Relaxed structures from a DFT study of W on Al's site in GaAl3P4 (P-43m)

They can include metastable forms and reference structures, such as a clean host or a free molecule. Learned potentials proposed many of the starting structures, and made any amorphous part.

A periodic cell (Al17Ga6P24W, charge +3), relaxed in r2SCAN:
48
Lattice="-5.4726 -5.4726 5.4726 -5.4726 5.4726 5.4726 -5.4726 0 -10.9453" pbc="T T T"
P -6.795 1.399 -6.864
Al -8.176 -2.664 -5.513
Ga -5.37 -0.057 -5.411
Al -8.243 2.809 -5.435
P -9.634 -4.067 -4.076
P -12.279 -1.381 -4.082
P -6.831 -1.369 -4.103
P -9.566 1.374 -4.11
Al -8.16 0.039 -2.784
W -10.949 -2.718 -2.729
Al -2.737 -0.021 -2.738
Al -10.946 2.742 -2.738
Al -5.475 2.731 -2.713
P -9.613 -1.377 -1.383
P -4.099 -1.368 -1.366
P -12.327 1.379 -1.363
P -6.841 1.356 -1.36
P -9.569 4.077 -1.366
Al -8.16 -2.792 0.032
Ga -5.477 -0.02 -0.01
Al -8.191 2.719 0.013
Ga -11.016 0.061 0.066
P -9.573 -4.09 1.383
P -12.324 -1.358 1.393
P -6.843 -1.368 1.361
P -9.558 1.356 1.371
P -4.126 1.369 1.37
P -6.847 4.105 1.365
Al -5.472 -2.741 2.713
Al -8.21 -0.028 2.737
Al -2.763 -0.023 2.657
Al -10.917 2.731 2.741
Al -5.503 2.727 2.73
Al -13.655 -0.021 2.815
P -6.85 -4.089 4.088
P -9.577 -1.369 4.11
P -4.098 -1.359 4.084
P -12.292 1.371 4.102
P -6.863 1.356 4.104
P -4.122 4.102 4.101
Al -8.26 -2.791 5.439
Ga -5.404 0.061 5.405
Ga -5.576 5.418 5.407
Ga -10.943 -0.019 5.479
Al -8.23 2.718 5.461
P -9.581 1.355 6.835
P -6.849 4.079 6.835
Al -8.261 0.04 8.259

A periodic cell (Al17Ga6P24W, charge +1, atomic moments summing to 1.6 μB), relaxed in r2SCAN with forces of up to 0.15 eV/Å left:
48
Lattice="-5.4726 -5.4726 5.4726 -5.4726 5.4726 5.4726 -5.4726 0 -10.9453" pbc="T T T"
P -6.847 1.359 -6.832
Al -8.196 -2.705 -5.491
Al -8.226 2.767 -5.453
Ga -5.437 -0.023 -5.448
P -9.58 -4.109 -4.108
P -6.84 -1.37 -4.099
P -9.575 1.374 -4.106
Al -8.188 0.024 -2.759
W -10.951 -2.731 -2.733
Al -2.737 -0.007 -2.737
Al -10.947 2.739 -2.736
Al -5.472 2.733 -2.727
P -9.575 -1.359 -1.361
P -4.102 -1.372 -1.371
P -12.319 1.376 -1.365
P -6.84 1.365 -1.363
P -9.575 4.09 -1.365
Al -8.189 -2.763 0.019
Ga -10.974 0.026 0.029
Ga -5.473 -0.012 -0.005
Al -8.203 2.731 0.005
P -9.575 -4.101 1.378
P -12.316 -1.366 1.379
P -6.845 -1.367 1.368
P -9.57 1.368 1.372
P -4.115 1.367 1.366
P -6.843 4.102 1.369
Al -5.475 -2.74 2.726
Al -8.21 -0.008 2.736
Al -2.75 -0.014 2.701
Al -10.939 2.733 2.74
Al -5.482 2.733 2.733
Al -13.671 -0.013 2.771
P -6.846 -4.1 4.094
P -9.574 -1.368 4.104
P -4.104 -1.367 4.094
P -12.306 1.367 4.107
P -6.85 1.366 4.101
P -4.109 4.103 4.101
Ga -5.444 0.026 5.442
Ga -5.512 5.451 5.447
Al -8.231 -2.764 5.454
Ga -10.946 -0.012 5.474
Al -8.217 2.73 5.468
P -6.846 -1.357 6.834
P -9.581 1.365 6.835
P -6.845 4.091 6.837
Al -8.233 0.025 8.232

A periodic cell (Al17Ga6P24W, charge -1), relaxed in r2SCAN with forces of up to 0.12 eV/Å left:
48
Lattice="-5.4726 -5.4726 5.4726 -5.4726 5.4726 5.4726 -5.4726 0 -10.9453" pbc="T T T"
P -6.848 1.366 -6.858
Al -8.221 -2.746 -5.486
Ga -5.502 -0.019 -5.48
Al -8.218 2.724 -5.478
P -9.588 -4.107 -4.105
P -6.861 -1.386 -4.097
P -9.589 1.369 -4.111
P -4.112 1.355 -4.113
Al -5.481 2.725 -2.755
W -10.957 -2.745 -2.75
Al -5.495 -2.748 -2.735
Al -8.225 0.001 -2.743
Al -2.748 -0.003 -2.745
Al -10.958 2.725 -2.746
P -9.593 -1.391 -1.392
P -4.114 -1.381 -1.378
P -12.323 1.368 -1.378
P -6.847 1.366 -1.377
P -9.589 4.089 -1.38
Al -8.224 -2.742 -0.005
Ga -10.943 -0.007 -0.014
Ga -5.481 -0.011 -0.008
Al -8.225 2.729 -0.014
P -12.318 -1.379 1.357
P -6.854 -1.378 1.366
P -9.588 1.373 1.372
P -4.111 1.355 1.354
P -6.855 4.091 1.361
Al -5.489 -2.746 2.735
Al -13.692 -0.019 2.719
Al -8.22 -0.004 2.727
Al -2.747 -0.016 2.737
Al -5.473 2.727 2.72
P -6.856 -4.117 4.095
P -9.588 -1.379 4.086
P -4.12 -1.38 4.094
P -12.327 1.351 4.106
P -6.851 1.37 4.083
P -4.105 4.088 4.081
Al -8.216 -2.742 5.458
Ga -10.955 -0.013 5.464
Ga -5.491 -0.008 5.467
Al -8.215 2.73 5.466
Ga -5.465 5.455 5.462
P -6.849 -1.388 6.845
P -9.593 1.37 6.83
P -6.854 4.092 6.834
Al -8.215 0.003 8.195

A periodic cell (Al17Ga6P24W, charge -1, atomic moments summing to 1.3 μB), relaxed in r2SCAN with forces of up to 0.11 eV/Å left:
48
Lattice="-5.4726 -5.4726 5.4726 -5.4726 5.4726 5.4726 -5.4726 0 -10.9453" pbc="T T T"
P -9.584 -1.382 -6.825
P -6.891 1.369 -6.83
Al -8.188 -2.734 -5.474
Ga -5.487 -0.008 -5.48
Al -8.233 2.739 -5.472
P -9.536 -4.097 -4.111
P -12.324 -1.384 -4.072
P -6.834 -1.379 -4.091
P -9.583 1.367 -4.095
W -10.95 -2.778 -2.731
Al -5.469 -2.736 -2.728
Al -8.202 0.001 -2.745
Al -2.738 0.012 -2.736
Al -10.948 2.732 -2.737
P -9.566 -1.384 -1.403
P -4.101 -1.364 -1.367
P -12.31 1.367 -1.377
P -6.841 1.382 -1.373
P -9.57 4.105 -1.379
Al -8.205 -2.737 -0.014
Ga -16.405 -0.004 0.007
Ga -10.922 -0.008 -0.015
Ga -5.482 0.001 -0.005
Al -8.214 2.745 -0.005
P -9.571 -4.102 1.358
P -12.31 -1.378 1.352
P -6.849 -1.367 1.372
P -1.379 -1.364 1.38
P -9.572 1.384 1.378
P -4.117 1.362 1.367
P -6.846 4.111 1.367
Al -10.942 -2.734 2.724
Al -5.48 -2.735 2.747
Al -13.661 -0.008 2.727
Al -8.209 0.013 2.736
Al -2.763 -0.009 2.746
Al -5.48 2.738 2.729
P -6.852 -4.1 4.114
P -9.572 -1.368 4.098
P -12.304 1.361 4.107
P -6.846 1.383 4.096
P -4.114 4.095 4.091
Al -8.217 -2.736 5.487
Ga -10.937 0.001 5.475
Ga -5.493 -0.008 5.485
Al -8.205 2.744 5.479
P -9.579 1.382 6.845
Al -8.217 0 8.215

A periodic cell (Al17Ga6P24W, charge -3), relaxed in r2SCAN with forces of up to 0.14 eV/Å left:
48
Lattice="-5.4726 -5.4726 5.4726 -5.4726 5.4726 5.4726 -5.4726 0 -10.9453" pbc="T T T"
Al -8.231 -0.019 -8.185
P -9.577 -1.4 -6.82
P -6.892 1.358 -6.829
Al -8.182 -2.746 -5.474
Ga -5.491 -0.02 -5.489
Al -8.227 2.727 -5.492
P -9.525 -4.092 -4.118
P -6.829 -1.389 -4.089
P -9.584 1.353 -4.103
P -12.293 -1.438 -4.043
Al -13.65 -0.023 -2.755
W -10.947 -2.828 -2.727
Al -8.221 -0.023 -2.739
Al -2.727 0.014 -2.748
Al -10.945 2.719 -2.748
P -9.579 -1.427 -1.445
P -4.095 -1.363 -1.376
P -12.293 1.352 -1.384
P -6.838 1.381 -1.388
P -9.561 4.103 -1.389
Al -8.202 -2.723 -0.031
Ga -16.378 -0.007 0.004
Ga -10.893 -0.049 -0.043
Ga -5.473 0.02 -0.008
Al -8.202 2.745 -0.013
P -9.561 -4.11 1.345
P -12.306 -1.398 1.333
P -6.843 -1.367 1.368
P -1.378 -1.361 1.374
P -9.566 1.386 1.365
P -4.102 1.36 1.364
P -6.827 4.114 1.352
Al -10.931 -2.741 2.715
Al -5.478 -2.745 2.741
Al -13.655 -0.021 2.695
Al -8.197 0.036 2.725
Al -10.927 2.725 2.739
Al -5.474 2.725 2.718
P -6.849 -4.107 4.111
P -9.558 -1.366 4.078
P -12.303 1.357 4.092
P -6.83 1.383 4.088
P -4.105 4.086 4.072
Al -8.201 -2.722 5.488
Ga -10.921 0.023 5.457
Ga -5.511 -0.048 5.505
Al -8.193 2.741 5.466
P -9.561 1.386 6.843

A periodic cell (Al17Ga6P24W, charge -3, atomic moments summing to 0.7 μB), relaxed in r2SCAN:
48
Lattice="-5.4726 -5.4726 5.4726 -5.4726 5.4726 5.4726 -5.4726 0 -10.9453" pbc="T T T"
P -6.838 -1.352 -9.571
Al -8.206 0.017 -8.189
P -9.561 -1.379 -6.836
P -6.854 1.388 -6.837
Al -8.196 -2.764 -5.475
Ga -5.516 0.009 -5.466
Al -8.219 2.71 -5.473
P -9.568 -4.066 -4.106
P -12.317 -1.416 -4.097
P -6.852 -1.396 -4.08
P -9.591 1.354 -4.099
P -4.101 1.368 -4.1
Al -13.658 -0.022 -2.755
W -10.951 -2.75 -2.731
Al -5.479 -2.741 -2.722
Al -8.236 -0.022 -2.726
Al -2.74 0.008 -2.735
Al -10.946 2.722 -2.737
P -6.841 -4.105 -1.354
P -9.572 -1.418 -1.377
P -4.109 -1.362 -1.363
P -12.3 1.35 -1.378
P -6.851 1.382 -1.377
P -9.585 4.121 -1.373
Al -8.214 -2.728 0.005
Ga -16.373 0.01 -0.001
Ga -10.912 -0.029 -0.013
Ga -5.488 0.009 0.004
Al -8.221 2.754 -0.012
P -12.333 -1.374 1.363
P -6.841 -1.366 1.394
P -9.572 1.394 1.381
P -4.107 1.37 1.356
P -6.843 4.111 1.368
Al -10.956 -2.729 2.718
Al -13.693 0.022 2.716
Al -8.21 0.021 2.74
Al -5.47 2.736 2.725
Al -5.469 -2.73 2.754
P -6.848 -4.106 4.1
P -9.584 -1.368 4.083
P -6.845 1.394 4.094
P -4.093 4.079 4.083
Al -8.204 -2.726 5.465
Ga -10.937 0.007 5.468
Ga -5.502 -0.035 5.482
Al -8.2 2.756 5.483
P -9.573 1.384 6.845

A periodic cell (Al17Ga6P24W, charge -2, atomic moments summing to 0.4 μB), relaxed in r2SCAN:
48
Lattice="-5.4726 -5.4726 5.4726 -5.4726 5.4726 5.4726 -5.4726 0 -10.9453" pbc="T T T"
P -6.89 1.365 -6.841
Al -8.206 -2.749 -5.481
Ga -5.51 -0.015 -5.489
Al -8.234 2.726 -5.485
Ga -10.931 5.461 -5.475
P -9.557 -4.099 -4.119
P -12.314 -1.416 -4.068
P -6.853 -1.385 -4.095
P -9.595 1.36 -4.107
P -4.109 1.36 -4.121
Al -5.479 2.733 -2.759
W -10.96 -2.799 -2.74
Al -5.485 -2.745 -2.736
Al -8.235 -0.015 -2.74
Al -2.749 0.005 -2.745
Al -10.957 2.719 -2.746
P -9.595 -1.416 -1.424
P -4.114 -1.373 -1.374
P -12.315 1.358 -1.385
P -6.852 1.377 -1.386
P -9.584 4.1 -1.387
Al -8.223 -2.73 -0.02
Ga -10.921 -0.031 -0.036
Ga -5.49 0.004 -0.01
Al -8.226 2.739 -0.017
P -12.32 -1.386 1.343
P -6.858 -1.373 1.367
P -1.386 -1.37 1.372
P -9.586 1.38 1.369
P -4.119 1.357 1.357
P -6.853 4.102 1.357
Al -5.491 -2.743 2.739
Al -13.68 -0.016 2.703
Al -8.218 0.016 2.726
Al -5.483 2.728 2.72
Al -2.764 -0.016 2.751
P -6.863 -4.111 4.101
P -9.58 -1.374 4.083
P -4.121 -1.39 4.111
P -12.321 1.354 4.101
P -6.851 1.377 4.087
P -4.116 4.089 4.076
Al -8.215 -2.729 5.476
Ga -10.947 0.001 5.462
Ga -5.511 -0.033 5.49
Al -8.211 2.738 5.47
P -9.587 1.378 6.837
Al -8.203 -0.014 8.19

A periodic cell (Al17Ga6P24W, charge -2, atomic moments summing to 1.7 μB), relaxed in r2SCAN:
48
Lattice="-5.4726 -5.4726 5.4726 -5.4726 5.4726 5.4726 -5.4726 0 -10.9453" pbc="T T T"
P -6.872 1.375 -6.828
Al -8.206 -2.766 -5.487
Ga -5.524 -0.006 -5.471
Al -8.233 2.709 -5.478
P -9.572 -4.085 -4.126
P -6.862 -1.41 -4.088
P -9.6 1.344 -4.108
P -4.117 1.359 -4.109
Al -5.499 2.733 -2.762
W -10.964 -2.746 -2.742
Al -5.488 -2.748 -2.726
Al -8.242 -0.035 -2.742
Al -2.749 0.001 -2.745
Al -10.956 2.717 -2.746
P -9.565 -1.412 -1.357
P -4.117 -1.368 -1.371
P -12.309 1.343 -1.384
P -6.865 1.368 -1.386
P -9.594 4.106 -1.377
Al -8.218 -2.745 0.005
Ga -16.389 -0.003 -0.017
Ga -10.928 -0.031 -0.005
Ga -5.498 -0.001 -0.01
Al -8.229 2.742 -0.017
P -4.115 1.358 1.346
P -12.346 -1.38 1.36
P -6.844 -1.373 1.383
P -1.375 -1.365 1.36
P -9.582 1.387 1.376
P -6.853 4.106 1.356
Al -5.47 -2.74 2.742
Al -13.705 0.013 2.721
Al -8.219 0.01 2.729
Al -2.737 0.01 2.735
Al -5.48 2.729 2.71
P -6.852 -4.114 4.089
P -9.596 -1.376 4.071
P -4.093 -1.385 4.094
P -12.322 1.356 4.112
P -6.856 1.389 4.079
P -4.105 4.07 4.071
Al -8.22 -2.745 5.448
Ga -10.943 -0.006 5.461
Ga -5.502 -0.03 5.454
Al -8.211 2.743 5.471
P -6.867 -1.406 6.802
P -9.577 1.366 6.838
Al -8.196 -0.034 8.192

A periodic cell (Al17Ga6P24W, atomic moments summing to 0.8 μB), relaxed in r2SCAN with forces of up to 0.12 eV/Å left:
48
Lattice="-5.4726 -5.4726 5.4726 -5.4726 5.4726 5.4726 -5.4726 0 -10.9453" pbc="T T T"
P -6.835 1.358 -6.847
Al -8.203 -2.725 -5.485
Ga -5.47 -0.025 -5.466
Al -8.213 2.745 -5.471
P -9.578 -4.115 -4.106
P -12.304 -1.371 -4.105
P -6.845 -1.381 -4.092
P -9.573 1.372 -4.11
P -4.106 1.362 -4.103
Al -8.2 0.012 -2.752
W -10.942 -2.743 -2.742
Al -2.736 -0.003 -2.741
Al -10.946 2.731 -2.74
Al -5.472 2.732 -2.74
P -9.582 -1.372 -1.374
P -4.103 -1.374 -1.374
P -12.318 1.37 -1.37
P -6.838 1.366 -1.369
P -9.574 4.087 -1.371
Al -8.206 -2.758 0.005
Ga -10.944 0.015 0.011
Ga -5.474 -0.013 -0.007
Al -8.206 2.732 -0.001
P -12.311 -1.37 1.365
P -6.847 -1.376 1.366
P -9.57 1.375 1.378
P -4.106 1.357 1.358
P -6.84 4.098 1.368
Al -5.472 -2.742 2.732
Al -13.673 -0.017 2.749
Al -8.208 -0.005 2.733
Al -2.74 -0.016 2.716
Al -10.946 2.729 2.742
Al -5.467 2.731 2.723
P -6.84 -4.111 4.096
P -9.569 -1.376 4.1
P -4.103 -1.371 4.096
P -12.31 1.358 4.107
P -6.842 1.374 4.086
P -4.098 4.093 4.087
Al -8.21 -2.757 5.462
Ga -10.943 -0.014 5.471
Ga -5.468 0.012 5.451
Al -8.209 2.73 5.464
Ga -5.473 5.451 5.458
P -9.579 1.367 6.831
P -6.842 4.088 6.834
Al -8.218 0.01 8.212

A periodic cell (Al17Ga6P24W, atomic moments summing to 2.2 μB), relaxed in r2SCAN with forces of up to 0.12 eV/Å left:
48
Lattice="-5.4726 -5.4726 5.4726 -5.4726 5.4726 5.4726 -5.4726 0 -10.9453" pbc="T T T"
P -9.587 -1.385 -6.827
P -6.919 1.367 -6.816
Al -8.167 -2.722 -5.491
Ga -10.948 -0.009 -5.465
Ga -5.456 0.005 -5.484
Al -8.254 2.751 -5.453
P -9.508 -4.098 -4.124
P -6.82 -1.363 -4.11
P -9.589 1.36 -4.089
Al -8.181 0.011 -2.754
W -10.951 -2.779 -2.731
Al -2.737 0.003 -2.737
Al -10.948 2.737 -2.736
P -9.541 -1.374 -1.393
P -4.097 -1.37 -1.37
P -12.305 1.361 -1.381
P -6.834 1.379 -1.373
P -9.567 4.109 -1.382
Al -8.182 -2.745 -0.005
Ga -10.942 -0.009 -0.011
Ga -5.479 -0.007 -0.008
Ga -0.02 0.008 0.011
Al -8.209 2.74 -0.008
P -9.564 -4.098 1.357
P -12.308 -1.38 1.355
P -6.844 -1.365 1.374
P -1.382 -1.362 1.381
P -9.569 1.369 1.362
P -4.128 1.364 1.371
P -6.848 4.104 1.37
Al -10.938 -2.738 2.727
Al -5.485 -2.739 2.743
Al -13.646 -0.009 2.739
Al -8.21 0.005 2.737
Al -2.777 -0.012 2.734
Al -10.933 2.736 2.732
Al -5.487 2.738 2.742
P -6.859 -4.096 4.115
P -9.577 -1.367 4.097
P -12.292 1.364 4.103
P -6.849 1.368 4.11
P -4.127 4.112 4.112
Al -8.24 -2.744 5.478
Ga -10.939 -0.007 5.477
Al -8.211 2.738 5.48
P -9.586 1.378 6.846
P -6.876 -1.374 6.863
Al -8.237 0.01 8.225

A periodic cell (Al17Ga6P24W, charge +2, atomic moments summing to 0.8 μB), relaxed in r2SCAN with forces of up to 0.16 eV/Å left:
48
Lattice="-5.4726 -5.4726 5.4726 -5.4726 5.4726 5.4726 -5.4726 0 -10.9453" pbc="T T T"
P -6.791 1.349 -6.851
Al -8.186 -2.69 -5.498
Al -8.227 2.781 -5.457
Ga -5.4 -0.05 -5.438
P -9.63 -4.118 -4.1
P -12.27 -1.359 -4.103
P -6.829 -1.379 -4.102
P -9.563 1.367 -4.116
Al -8.169 0.024 -2.779
W -10.946 -2.733 -2.736
Al -2.734 -0.011 -2.741
Al -10.946 2.733 -2.741
Al -5.473 2.729 -2.723
P -9.614 -1.358 -1.375
P -4.097 -1.372 -1.373
P -12.328 1.367 -1.362
P -6.84 1.355 -1.366
P -9.567 4.077 -1.376
Al -8.178 -2.785 0.018
Ga -10.987 0.042 0.049
Ga -5.471 -0.019 -0.013
Al -8.196 2.722 0.005
P -9.574 -4.1 1.377
P -12.317 -1.367 1.378
P -6.846 -1.37 1.354
P -9.561 1.362 1.372
P -4.119 1.364 1.366
P -6.844 4.099 1.365
Al -5.472 -2.743 2.712
Al -8.208 -0.02 2.733
Al -2.757 -0.022 2.678
Al -10.923 2.728 2.74
Al -5.489 2.73 2.726
Al -13.657 -0.02 2.787
P -6.844 -4.095 4.089
P -9.572 -1.372 4.108
P -4.101 -1.37 4.088
P -12.296 1.365 4.101
P -6.85 1.361 4.092
P -4.112 4.096 4.096
Al -8.24 -2.782 5.449
Ga -5.425 0.041 5.415
Ga -5.543 5.427 5.425
Ga -10.945 -0.02 5.476
Al -8.218 2.721 5.457
P -9.576 1.357 6.828
P -6.848 4.079 6.836
Al -8.247 0.023 8.239

A periodic cell (Al35Ga12P48W, charge +3), relaxed in r2SCAN:
96
Lattice="5.4726 10.9453 5.4726 5.4726 5.4726 -10.9453 -5.4726 10.9453 -5.4726" pbc="T T T"
P 1.333 17.812 -15.025
Al 2.78 16.387 -13.62
P 1.374 15.028 -12.315
P 4.095 23.255 -12.309
Al 2.757 13.682 -10.925
Ga 0.086 16.359 -10.875
Al 2.783 19.105 -10.904
P 1.377 12.309 -9.577
P -1.375 15.05 -9.578
P 4.109 15.06 -9.574
P 1.377 17.797 -9.551
P 4.103 20.536 -9.581
P 6.839 23.253 -9.573
P 4.157 9.554 -9.54
W 5.474 8.204 -8.207
Al 0.011 13.694 -8.196
Al 5.478 13.713 -8.204
Al 2.755 16.417 -8.189
Al 5.473 19.148 -8.21
Al 0.009 19.168 -8.185
Al 2.733 21.88 -8.2
Al 5.471 24.606 -8.211
Al 2.694 10.988 -8.14
P 4.147 6.868 -6.854
P 6.789 9.561 -6.876
P 1.338 9.583 -6.839
P -1.389 12.322 -6.841
P 4.099 12.348 -6.845
P 1.367 15.06 -6.838
P 6.841 15.067 -6.84
P 4.104 17.8 -6.838
P 1.37 20.529 -6.829
P 6.844 20.543 -6.839
P 4.105 23.254 -6.848
Ga -0.006 10.979 -5.456
Al 2.726 13.708 -5.455
Al 8.192 13.681 -5.493
Al -2.696 13.754 -5.508
Ga 0.018 16.449 -5.479
Ga 5.456 16.417 -5.48
Ga 10.86 16.362 -5.544
Al 8.16 19.108 -5.516
Al 2.735 19.16 -5.468
Ga 5.463 21.89 -5.465
Al 2.743 24.621 -5.486
Al 2.696 8.281 -5.437
Ga 5.39 11.02 -5.405
P 1.372 6.849 -4.121
P -1.376 9.586 -4.11
P 4.101 9.583 -4.079
P 1.373 12.327 -4.097
P 6.855 12.316 -4.103
P 9.572 15.035 -4.104
P -1.344 15.058 -4.106
P 4.103 15.061 -4.099
P 1.37 17.805 -4.094
P 6.823 17.801 -4.104
P 4.093 20.534 -4.1
Al 8.169 16.392 -2.798
Al -2.692 16.46 -2.799
Al 2.753 5.504 -2.744
Al 0.012 8.23 -2.736
Al 2.732 10.973 -2.716
Al 0.023 13.694 -2.729
Al 5.47 13.696 -2.743
Al 2.734 16.428 -2.736
Al -0.015 19.158 -2.744
Al 5.444 19.162 -2.739
Al 2.722 21.903 -2.75
P 1.373 4.108 -1.399
P -1.373 6.841 -1.372
P 4.107 6.856 -1.37
P 1.371 9.586 -1.37
P -1.349 12.323 -1.37
P 4.113 12.335 -1.371
P 1.378 15.058 -1.369
P 6.856 15.065 -1.367
P 4.093 17.802 -1.369
P 1.373 20.528 -1.366
Ga 0.092 5.548 -0.065
Al 2.755 8.236 -0.01
Ga 0.015 10.946 0.013
Ga 5.471 10.957 -0.005
Al 2.738 13.688 -0.004
Ga 0.008 16.413 -0.007
Ga 5.464 16.431 -0.015
Al 2.725 19.148 0.009
P 1.377 6.875 1.374
P 4.109 9.59 1.367
P 1.371 12.326 1.366
P 6.842 12.328 1.358
P 4.11 15.059 1.353
Al 2.723 10.942 2.717
Al 5.469 13.689 2.705
Al 2.743 16.41 2.721
P 4.095 12.332 4.078

A periodic cell (Al35Ga12P48W, charge +1, atomic moments summing to 1.6 μB), relaxed in r2SCAN:
96
Lattice="5.4726 10.9453 5.4726 5.4726 5.4726 -10.9453 -5.4726 10.9453 -5.4726" pbc="T T T"
Al 2.755 16.405 -13.653
P 1.369 15.042 -12.313
P 4.099 23.26 -12.314
Al 2.744 13.683 -10.938
Ga 0.032 16.401 -10.917
Al 2.755 19.136 -10.925
P 4.12 9.575 -9.57
P 1.373 12.312 -9.577
P -1.37 15.05 -9.578
P 4.104 15.056 -9.576
P 1.373 17.794 -9.563
P 4.103 20.528 -9.577
W 5.476 8.202 -8.204
Al 2.724 10.964 -8.181
Al 0.005 13.687 -8.203
Al 5.474 13.696 -8.208
Al 2.745 16.419 -8.199
Al 5.474 19.154 -8.208
Al 2.736 21.887 -8.204
Al 5.473 24.619 -8.209
P 4.105 6.843 -6.837
P 1.361 9.583 -6.842
P 6.83 9.582 -6.842
P -1.377 12.317 -6.845
P 4.1 12.333 -6.843
P 1.369 15.057 -6.84
P 6.842 15.056 -6.841
P 4.101 17.799 -6.84
P 1.369 20.526 -6.839
P 6.845 20.526 -6.839
P 4.1 23.264 -6.843
Al -2.737 8.21 -5.471
Al 2.719 8.242 -5.453
Ga -0.002 10.956 -5.469
Al -2.718 13.716 -5.491
Al 2.734 13.695 -5.466
Al 8.202 13.681 -5.479
Ga 0.004 16.429 -5.474
Ga 5.468 16.422 -5.477
Ga 10.912 16.401 -5.498
Al 8.193 19.134 -5.487
Al 2.733 19.158 -5.468
Ga 5.47 21.891 -5.474
Ga 5.439 10.975 -5.448
P 1.369 6.845 -4.108
P -1.372 9.583 -4.106
P 4.104 9.582 -4.093
P -4.105 12.317 -4.106
P 1.373 12.319 -4.105
P 6.847 12.316 -4.1
P 9.577 15.042 -4.106
P -1.361 15.054 -4.104
P 4.107 15.057 -4.103
P 1.371 17.79 -4.1
P 6.834 17.795 -4.102
P 4.103 20.527 -4.105
Al 8.193 16.404 -2.765
Al 2.743 5.482 -2.74
Al 0.005 8.22 -2.735
Al 5.474 8.214 -2.724
Al 2.734 10.954 -2.729
Al 0.011 13.687 -2.736
Al 5.47 13.687 -2.737
Al 2.736 16.418 -2.734
Al -0.005 19.154 -2.742
Al 5.463 19.16 -2.735
Al 2.732 21.89 -2.74
P 1.368 4.11 -1.381
P -1.373 6.842 -1.374
P 4.099 6.849 -1.369
P 1.368 9.585 -1.367
P -1.363 12.325 -1.371
P 4.106 12.321 -1.37
P 1.369 15.054 -1.368
P 6.845 15.056 -1.37
P 4.1 17.793 -1.371
P 1.366 20.523 -1.367
Ga 0.034 5.502 -0.024
Al 2.741 8.222 -0.001
Ga 5.474 10.95 0
Ga 0.004 10.951 0.005
Al 2.739 13.686 -0.003
Al 8.207 13.681 -0.002
Ga 0.002 16.418 -0.001
Ga 5.468 16.422 -0.004
P 1.372 6.857 1.371
P 4.105 9.585 1.369
P 1.372 12.323 1.367
P 6.844 12.318 1.37
P 4.104 15.054 1.365
P 1.371 17.79 1.368
Al 2.752 5.49 2.71
Al 2.73 10.945 2.728
Al 5.473 13.686 2.724
Al 2.735 16.414 2.731
P 4.1 12.323 4.089

A periodic cell (Al35Ga12P48W, charge -1), relaxed in r2SCAN:
96
Lattice="5.4726 10.9453 5.4726 5.4726 5.4726 -10.9453 -5.4726 10.9453 -5.4726" pbc="T T T"
P 1.353 17.807 -15.025
Al 0.003 13.69 -13.68
P 1.371 15.05 -12.312
P 4.096 17.79 -12.319
Al 2.735 13.682 -10.951
Ga -0.018 16.42 -10.951
Al 2.74 8.209 -10.949
Ga 0.004 10.947 -10.945
Al 2.73 19.159 -10.944
P 4.109 9.567 -9.573
P 1.37 12.32 -9.577
P -1.375 15.046 -9.566
P 4.104 15.05 -9.577
P 1.37 17.787 -9.574
P 6.841 17.786 -9.574
P 4.106 20.527 -9.577
Al 2.751 5.466 -8.195
Al 0.013 8.206 -8.208
W 5.472 8.225 -8.213
Al -2.727 10.943 -8.211
Al 2.737 10.944 -8.211
Al 8.207 10.942 -8.207
Al -0.001 13.678 -8.21
Al 5.472 13.677 -8.21
Al 2.733 16.418 -8.213
Al 5.473 19.158 -8.211
Al 2.738 21.894 -8.209
P 4.126 6.863 -6.862
P 6.83 9.568 -6.851
P 1.376 9.573 -6.841
P -1.36 12.312 -6.848
P 4.101 12.318 -6.843
P 1.37 15.048 -6.845
P 6.842 15.049 -6.843
P 4.104 17.788 -6.846
P 1.368 20.522 -6.844
P 6.84 20.523 -6.846
P 4.105 23.265 -6.843
Al 2.738 2.739 -5.468
Ga 0 5.476 -5.465
Al -2.731 8.212 -5.473
Al 2.743 8.194 -5.47
Ga -5.452 10.943 -5.464
Ga 0.008 10.94 -5.48
Ga 5.481 10.944 -5.465
Al -2.741 13.669 -5.475
Al 2.738 13.678 -5.477
Al 8.214 13.686 -5.468
Ga -0.004 16.412 -5.474
Ga 5.479 16.421 -5.467
Al 2.739 19.154 -5.475
P 1.366 6.841 -4.091
P -1.364 9.58 -4.11
P 4.098 9.576 -4.101
P 1.371 12.315 -4.103
P 6.845 12.328 -4.094
P -1.372 15.048 -4.109
P 4.103 15.048 -4.104
P 9.577 15.046 -4.106
P 1.371 17.786 -4.108
P 6.852 17.783 -4.099
P 4.109 20.517 -4.106
Al 0.002 2.734 -2.73
Al -2.734 5.472 -2.735
Al 2.731 5.464 -2.732
Al -0.004 8.21 -2.74
Al 5.47 8.207 -2.742
Al -2.745 10.942 -2.748
Al 2.735 10.937 -2.738
Al -0.007 13.679 -2.741
Al 5.475 13.686 -2.73
Al 2.738 16.417 -2.737
Al 0.007 19.154 -2.739
P 1.37 4.103 -1.373
P 4.1 6.843 -1.373
P -1.373 6.851 -1.379
P 1.365 9.577 -1.369
P 4.098 12.317 -1.374
P 1.368 15.049 -1.372
P 6.837 15.05 -1.361
P -1.368 17.796 -1.376
P 4.104 17.79 -1.372
P 1.379 20.516 -1.382
Ga -0.005 5.471 -0.008
Al 2.731 8.205 0
Ga -0.006 10.95 -0.006
Ga 5.472 10.947 0
Al 2.735 13.68 0.002
Ga 0 16.424 -0.002
P 1.369 6.845 1.366
P 4.104 9.574 1.365
P 6.844 12.314 1.371
P 4.103 15.046 1.37
P 1.372 17.791 1.371
Al 2.743 10.945 2.739
P 4.105 12.311 4.1
